Calculated properties

| Formula | Space group | System | Functional | Remark | Result |
|---|---|---|---|---|---|
| willemite-II Si3N4 | I-43d | neutral N interstitial, 28-atom cell | r²SCAN | - | net spin magnetisation per cell 1 μ_B; largest local magnetic moment (spin contribution) 0.336 μ_B |
| stishovite (silicon dioxide) | - | F(O) defect, 12.5% F | GGA-PBEsol | - | length of lattice vector a 4.376 Å; unit-cell parameter c 2.751 Å; average nearest-neighbor distance at the 3-coordinate dopant site 1.994 Å; ΔV_atom/V_atom 11.12 % |
| hexagonal CoAl7 | P-6m2, no. 187 | neutral Co(Al) defect (site 4 of 4), 32-atom cell, Al-rich | MACE-MPA-0 (machine-learned potential) | - | energy of formation 0.2 eV |
| hexagonal NbWSe2Te2 | P-6m2, no. 187 | - | vdW-DF | doubtful | electronic DOS in a window of about ±0.4 eV centered on the Fermi energy 0.488 states/eV per atom |
| trigonal MgZn2Cd3O6 | P3m1, no. 156 | - | r²SCAN | - | CBM effective mass 0.15 m₀ |
| (110) tetragonal tungsten disilicide surface | I4/mmm, no. 139 | 9.1 Å film | GGA-PBE | doubtful: it includes the strain energy of another functional's geometry | surface energy per unit area 2.2 J/m² |
| tetragonal YCoGa5 | P4/mmm, no. 123 | Zr(Y) defect, 1 in 4 | PET-OMat-S (machine-learned potential) | - | substitution energy E_sub 0.1 eV |
| hexagonal Ga2TeSe | P-6m2, no. 187 | S(Te) defect, 1 in 8 | PBE+D3(BJ) | - | substitution energy E_sub -0.9 eV |
| trigonal Pb3Si2GeC6 | P31m, no. 157 | - | r²SCAN | - | hole effective mass (harmonic mean over directions) 0.274 m₀; isotropic shear modulus μ (Hill approximation) 98.71 GPa; Young's modulus (Voigt–Reuss–Hill average) 240.3 GPa; maximum phonon frequency at Γ (simulation cell) 794.9 cm-1; energy of mixing ΔE_mix (reference states: PbSiC2 and PbGeC2, both in space group P3m1) -5.621 meV per atom |
| SnGeSiN4 | Pm | V substituting for Sn (site 1 of 2), 1 in 4 | GGA-PBE | - | length of lattice vector a 8.054 Å; lattice parameter b 3.127 Å; unit-cell parameter c 8.148 Å; average nearest-neighbor distance at the 4-coordinate dopant site 1.869 Å; ΔV_atom/V_atom -0.988 % |
| (11-20) rhombohedral CdHgSeTe surface | R3m, no. 160 | 8.9 Å film | PBE+D3 | - | electron affinity χ 4.4 eV |
| MgCdI4 | - | 2D form | PBE+D4 | - | electron affinity χ 4.1 eV |
| (001) rock-salt potassium fluoride surface | - | 15.9 Å film | LDA | - | electron affinity χ 0.9 eV |
| (100) orthorhombic RuPt surface | Pmn21, no. 31 | 5.4 Å film | r²SCAN | - | calculated energy band gap 0.0 eV |
| trigonal Al3AsP2 | P3m1, no. 156 | - | r2SCAN+D3(BJ) | - | calculated largest gap near E_F 1.686 eV; calculated gap between the highest occupied and lowest unoccupied levels 1.686 eV |
| (001) rutile germanium oxide surface | - | 4.3 Å film | GGA-PBEsol | - | electron affinity χ 6.3 eV |